NbCuSn(010) surface (Pnma, no. 62), 3.9 Å thick film
functional: DFT-PBEsol
E_surf: 1.58 J/m²

RhPtPd₂Ga₂ (Pmc2₁, no. 26)
functional: DFT-PBEsol
formation energy: -0.59 eV/atom